Q: What does DFT-PBEsol give for the solute Cd on the (100) surface of Ni (space group Fm-3m) (unreconstructed, with the step along [011], on the vicinal (9 -1 1) surface with terraces 11.0 Å wide, one Cd per 7.3 Å of step, with Cd as an adatom on the terrace)?
A: The perpendicular distance d⊥ above the bulk-terminated terrace is 1.91 Å and the nearest Cd–Ni separation is 2.62 Å.

Task: estimate the DFT-PBEsol result for the H adatom on the (111) surface of cubic Cu (space group Fm-3m) (surface: vicinal (557) (no reconstruction), step: type A (close-packed, square microfacet), terrace width: 12.4 Å, coverage: 1 H per 7.6 Å of step, site: terrace-center hcp, coordination: 3 terrace Cu).
Answer: perpendicular distance d⊥ above the bulk-terminated terrace 0.95 Å and nearest H–Cu separation 1.72 Å

Task: estimate the DFT-PBEsol result for a foreign Si atom on the (0001) crystal face of hexagonal Ru (space group P6_3/mmc) (one Si adatom for each 8.1 Å of step, occupying an fcc hollow on the terrace, with the square-microfaceted close-packed A step, on a non-reconstructed (01-19) vicinal face whose terraces average 10.5 Å across and are bounded alternately by A and B steps).
Answer: perpendicular distance d⊥ above the bulk-terminated terrace 1.76 Å and nearest Si–Ru separation 2.37 Å

Q: What does DFT-PBEsol give for a foreign Al atom on the (110) crystal face of cubic Mo (space group Im-3m) (unreconstructed vicinal (5 4 -1) surface, steps along [1-11], terrace width 11.5 Å, one Al per 8.1 Å of step length, Al substituting for a surface-layer Mo atom in the middle of the terrace)?
A: The perpendicular distance d⊥ above the bulk-terminated terrace is 0.10 Å and the nearest Al–Mo separation is 2.75 Å.